near-interface Sn_Ga plus F in an a-Al2O3/a-InGaZnO4 stack, within non-crystalline InGaZnO4, 0.6 Å from interface no. 1 | HISS (remark: one site in one model; the passivant doesn't stay bonded at the defect; its depth differs with its charge; not checked against measurements) | binding energy of F relative to a free F atom (positive if bound), Fermi level at midgap of amorphous InGaZnO4 2.98 eV | F binding energy with EF at the conduction band edge of a-InGaZnO4 (free-atom reference, positive = bound) 4.76 eV
(V_N + F) near the interface of GaN(0001) with overlying Al2O3, at a depth of 0.9 Å in GaN, measured from interface 2 between its N face (000-1) and Al2O3 | HISS (remark: one site in one model; a lower state of another sort isn't counted; not checked against measurements) | binding energy relative to an isolated F atom (positive if bound) with the Fermi level at the valence band maximum of GaN 5.32 eV
F-decorated V_As near the interface between Al2O3 and cation-terminated In0.5Ga0.5As(001), 2.0 Å into the In0.5Ga0.5As from interface 1, its upper cation-terminated (001) face against Al2O3 | DFT (r2SCAN) (remark: one site in one model; includes a wider rearrangement of the stack; its depth differs with its charge; not checked against measurements) | fluorine binding energy (positive when bound, relative to the free atom) for a charge-conserving reaction at q = +1 4.33 eV
defect complex of an oxygen vacancy and an added fluorine atom near the a-Hf0.5Zr0.5O2/a-SiO2 heterointerface, within non-crystalline Hf0.5Zr0.5O2, 1.2 Å from interface no. 1 | hybrid DFT (HSE06) (remark: one site in one model; not checked against measurements) | fluorine binding energy (positive when bound, relative to the free atom) for a charge-conserving reaction at q = +1 6.75 eV | F binding energy with EF at the conduction band edge of a-Hf0.5Zr0.5O2 (free-atom reference, positive = bound) 5.20 eV
SiO2 on Si0.75Ge0.25(001) strained to the silicon lattice, Si dangling bond (backed by two Si and one Ge, a model of the Pb1 centre) with added F near the interface, z = 1.0 Å into Si0.75Ge0.25, with z = 0 at interface 1 | HISS (remark: one site in one model; the site was built around H, so may be tight; a lower structure may be missing; not checked against measurements) | fluorine binding energy (positive when bound, relative to the free atom) for a charge-conserving reaction at q = 0 5.46 eV | binding energy relative to an isolated F atom (positive if bound) with the Fermi level at the valence band maximum of Si0.75Ge0.25 5.46 eV | binding energy relative to an isolated F atom with the Fermi level at midgap of Si0.75Ge0.25 (positive = bound) 5.46 eV | F binding energy relative to the gas-phase atom (positive when bound, electron chemical potential at the Si0.75Ge0.25 CBM) 5.40 eV
fluorine-decorated oxygen vacancy close to the a-Al2O3/bixbyite-In2O3(001) interface, within non-crystalline Al2O3, 0.0 Å from interface no. 2 | HISS (remark: one site in one model; a nearby site is lower; a lower state of another sort isn't counted; not checked against measurements) | fluorine binding energy (positive when bound, relative to the free atom) for a charge-conserving reaction at q = +1 6.37 eV
an O vacancy with added F near the interface of SiO2 on the polar faces of 4H-SiC, 2.6 Å into the amorphous SiO2 from interface 1, the Si face, (0001), of 4H-SiC against SiO2 | DFT (r2SCAN) (remark: one site in one model; not checked against measurements) | F binding energy EB w.r.t. the free atom in the p-type limit (EF at the VBM of 4H-SiC, positive means bound) 5.82 eV
defect complex of an oxygen vacancy and an added fluorine atom near the a-HfO2/a-SiO2 heterointerface, within non-crystalline HfO2, 5.5 Å from interface no. 1 | hybrid DFT (HSE06) (remark: one site in one model; a lower structure may be missing; not checked against measurements) | detachment energy of fluorine as a free atom when the Fermi level lies at the valence band edge of amorphous HfO2 3.08 eV | binding energy of F relative to a free F atom (positive if bound), Fermi level at midgap of amorphous HfO2 5.85 eV
O dangling bond (backed by one Si) with added F near the interface of SiO2 on Si(001) (model 2), within non-crystalline SiO2, 3.8 Å from interface no. 2 | HISS (remark: one site in one model; the site was built around H, so may be tight; a lower structure may be missing; a nearby site is lower; a lower state of another sort isn't counted; not checked against measurements) | fluorine binding energy (positive when bound, relative to the free atom) for a charge-conserving reaction at q = 0 1.62 eV
defect complex of an oxygen vacancy and an added fluorine atom near the a-La2O3/a-HfO2 heterointerface, within non-crystalline HfO2, 0.5 Å from interface no. 1 | HISS (remark: one site in one model; not checked against measurements) | fluorine binding energy (positive when bound, relative to the free atom) for a charge-conserving reaction at q = +1 7.00 eV | F binding energy with EF at the conduction band edge of a-La2O3 (free-atom reference, positive = bound) 5.00 eV
P vacancy with added F near the interface of pseudomorphic In0.5Ga0.5As on InP(001), z = 2.3 Å into InP, with z = 0 at interface 1 | HISS (remark: one site in one model; includes a wider rearrangement of the stack; not checked against measurements) | fluorine binding energy (positive when bound, relative to the free atom) for a charge-conserving reaction at q = 0 5.21 eV | F binding energy relative to the gas-phase atom (positive when bound, electron chemical potential at the In0.5Ga0.5As CBM) 5.14 eV
•N≡Ga3 dangling bond with an added F, near the interface of HfO2 on GaN(0001), at a depth of 1.2 Å in GaN, measured from interface 2 between its N face (000-1) and HfO2 | HISS (remark: one site in one model; the site was built around H, so may be tight; a lower structure may be missing; the passivant doesn't stay bonded at the defect; the defect moves or rebonds away from this site; not checked against measurements) | fluorine binding energy (positive when bound, relative to the free atom) for a charge-conserving reaction at q = -1 2.99 eV
a regular Si-Si bond with added F near the interface of Si4O5N2 on Si(001), 0.1 Å into the amorphous Si4O5N2 from interface 2 | hybrid DFT (HSE06) (remark: one site in one model; a lower state of another sort isn't counted; the defect moves or rebonds away from this site; includes a wider rearrangement of the stack; its depth differs with its charge; not checked against measurements) | binding energy relative to an isolated F atom with the Fermi level at the Si conduction band minimum (positive = bound) 4.09 eV
V_O–F pair near the orthorhombic Hf0.5Zr0.5O2(100)/amorphous Al2O3 heterointerface, within non-crystalline Al2O3, 0.7 Å from interface no. 1 | hybrid DFT (HSE06) (remark: one site in one model; not checked against measurements) | fluorine binding energy (positive when bound, relative to the free atom) for a charge-conserving reaction at q = +1 6.81 eV | binding energy (positive if bound) relative to a free F atom (Fermi level at the CBM of orthorhombic Hf0.5Zr0.5O2) 6.00 eV
C on O's site with added F near the interface of amorphous SiO2 on amorphous InGaZnO4, 1.7 Å into the amorphous InGaZnO4 from interface 1 | HISS (remark: one site in one model; includes a wider rearrangement of the stack; not checked against measurements) | fluorine binding energy (positive when bound, relative to the free atom) for a charge-conserving reaction at q = +2 2.50 eV | fluorine binding energy (positive when bound, relative to the free atom) for a charge-conserving reaction at q = +1 3.51 eV
N vacancy with added F near the interface of Si3N4 on the polar faces of GaN, at a depth of 3.9 Å in GaN, measured from interface 1 between its Ga face (0001) and Si3N4 | DFT (r2SCAN) (remark: one site in one model; not checked against measurements) | fluorine binding energy (positive when bound, relative to the free atom) for a charge-conserving reaction at q = +2 6.43 eV | fluorine binding energy (positive when bound, relative to the free atom) for a charge-conserving reaction at q = +1 4.28 eV | fluorine binding energy (positive when bound, relative to the free atom) for a charge-conserving reaction at q = 0 4.61 eV | binding energy relative to an isolated F atom (positive if bound) with the Fermi level at the valence band maximum of GaN 6.34 eV | binding energy relative to an isolated F atom with the Fermi level at midgap of GaN (positive = bound) 5.16 eV | F binding energy relative to the gas-phase atom (positive when bound, electron chemical potential at the GaN CBM) 4.61 eV
nitrogen dangling bond with two Si neighbours and one Ga neighbour plus an added F atom, near the interface of Si3N4 grown on the polar faces of Al0.25Ga0.75N, 1.4 Å into the a-Si3N4 layer from interface 1 with the (0001) metal face of Al0.25Ga0.75N | hybrid DFT (HSE06) (remark: one site in one model; the carrier is trapped on other atoms nearby; the site was built around H, so may be tight; a lower structure may be missing; a nearby site is lower; a lower state of another sort isn't counted; not checked against measurements) | fluorine binding energy (positive when bound, relative to the free atom) for a charge-conserving reaction at q = 0 1.57 eV
defect complex of an oxygen vacancy and an added fluorine atom near the a-Al2O3/a-SiO2 heterointerface, within non-crystalline SiO2, 1.7 Å from interface no. 1 | hybrid DFT (HSE06) (remark: one site in one model; includes a wider rearrangement of the stack; not checked against measurements) | F binding energy with EF at the conduction band edge of a-Al2O3 (free-atom reference, positive = bound) 5.18 eV
F-decorated O vacancy close to the interface of HfO2 on Si(001), 6.5 Å deep in a-HfO2 from interface 1 (top (001) surface of Si) | hybrid DFT (HSE06) (remark: one site in one model; a lower structure may be missing; not checked against measurements) | energy gained on binding a free fluorine atom when the Fermi level lies at the valence band maximum of silicon 5.73 eV | E_bind (isolated F atom reference, EF = EV + Eg/2 of Si, > 0 if bound) 6.29 eV
•N≡Ga3 dangling bond with an added F, near the interface of SiO2 on polar-face GaN, at a depth of 1.0 Å in GaN, measured from interface 2 between its N face (000-1) and SiO2 | HISS (remark: one site in one model; the site was built around H, so may be tight; a lower structure may be missing; the passivant doesn't stay bonded at the defect; the defect moves or rebonds away from this site; not checked against measurements) | fluorine binding energy (positive when bound, relative to the free atom) for a charge-conserving reaction at q = -1 2.04 eV | binding energy relative to an isolated F atom with the Fermi level at midgap of GaN (positive = bound) 1.97 eV | F binding energy relative to the gas-phase atom (positive when bound, electron chemical potential at the GaN CBM) 3.43 eV
nitrogen dangling bond with two Al neighbours and one Ga neighbour plus an added F atom, near the interface of SiO2 grown on the polar faces of Al0.25Ga0.75N, at a depth of 1.0 Å in Al0.25Ga0.75N, measured from interface 2 between its N face (000-1) and SiO2 | hybrid DFT (HSE06) (remark: one site in one model; the site was built around H, so may be tight; a lower structure may be missing; the passivant doesn't stay bonded at the defect; the defect moves or rebonds away from this site; not checked against measurements) | fluorine binding energy (positive when bound, relative to the free atom) for a charge-conserving reaction at q = -1 1.75 eV | F binding energy relative to the gas-phase atom (positive when bound, electron chemical potential at the Al0.25Ga0.75N CBM) 3.18 eV
F-decorated O vacancy close to the interface of HfSiO4 on Si(001), 0.4 Å deep in a-HfSiO4 from interface 1 (top (001) surface of Si) | HISS (remark: one site in one model; not checked against measurements) | fluorine binding energy (positive when bound, relative to the free atom) for a charge-conserving reaction at q = +1 6.11 eV | E_bind (isolated F atom reference, EF = EV + Eg/2 of Si, > 0 if bound) 5.55 eV | binding energy relative to an isolated F atom with the Fermi level at the Si conduction band minimum (positive = bound) 4.85 eV